ordered Sr0.5Ca0.5In2SbAs (P2_1/m, monoclinic) by HSE06+D3 -> net magnetic moment μ 0.00 Bohr magnetons per atom
Nb6ON (R-3, rhombohedral) by r2SCAN -> net magnetic moment μ 0.00 Bohr magnetons per atom
Be4FeB (R3m, rhombohedral) by LDA (remark: the magnetic order is undecided) -> net magnetic moment μ 0.06 Bohr magnetons per atom
Lu4HfGe2O12 (Pmmn) by HSE06 -> net magnetic moment μ 0.00 Bohr magnetons per atom
CdYbCs2F6 (Fm-3m, cubic) by r2SCAN -> net magnetic moment μ 0.00 Bohr magnetons per atom
Mo6NbN4 (C2/m, monoclinic) by r2SCAN -> net magnetic moment μ 0.00 Bohr magnetons per atom
D03 Co3Fe by r2SCAN -> net magnetic moment μ 2.14 Bohr magnetons per atom
V4P7 (P-4m2, tetragonal) by r2SCAN (remark: the magnetic order is undecided) -> net magnetic moment μ 0.00 Bohr magnetons per atom
InSI (indium sulfoiodide) (Pnma, orthorhombic) by r2SCAN+rVV10 -> net magnetic moment μ 0.00 Bohr magnetons per atom
NbNa4O4 (P2/c, monoclinic) by r2SCAN -> net magnetic moment μ 0.00 Bohr magnetons per atom
Pa2HfSnN4 (P4/mmm) by r2SCAN -> net magnetic moment μ 0.00 Bohr magnetons per atom
Mg10N (R-3m) by r2SCAN -> net magnetic moment μ 0.00 Bohr magnetons per atom
Ti3Sc2O9 (Cc, monoclinic) by r2SCAN -> net magnetic moment μ 0.00 Bohr magnetons per atom
CoZr5Sb3 (P6_3/mcm, hexagonal) by PBEsol -> net magnetic moment μ 0.00 Bohr magnetons per atom
Rh3VTaMgSb3 (Cm, monoclinic) by SCAN -> net magnetic moment μ 0.00 Bohr magnetons per atom
ZnMgLi5As3 (Cm, monoclinic) by r2SCAN -> net magnetic moment μ 0.00 Bohr magnetons per atom
V4Ta2O9 (P-1, triclinic) by r2SCAN+U -> net magnetic moment μ 0.00 Bohr magnetons per atom
ScSe (scandium monoselenide) (P6_3/mmc, hexagonal) by r2SCAN -> net magnetic moment μ 0.00 Bohr magnetons per atom
Na4Hf3O9 (P2_12_12_1, orthorhombic) by r2SCAN0 -> net magnetic moment μ 0.00 Bohr magnetons per atom
CdCsSb (P4/nmm, tetragonal) by r2SCAN+rVV10 -> net magnetic moment μ 0.00 Bohr magnetons per atom
rutile (titania) by r2SCAN -> net magnetic moment μ 0.00 Bohr magnetons per atom
IrRhMg2O6 (R3, rhombohedral) by r2SCAN -> net magnetic moment μ 0.20 Bohr magnetons per atom
ordered CsHg0.75Zn0.25In0.5Al0.5Te3 (C2/c, monoclinic) by r2SCAN -> net magnetic moment μ 0.00 Bohr magnetons per atom
YCa3Se3I (Pm-3m, cubic) by r2SCAN+rVV10 -> net magnetic moment μ 0.00 Bohr magnetons per atom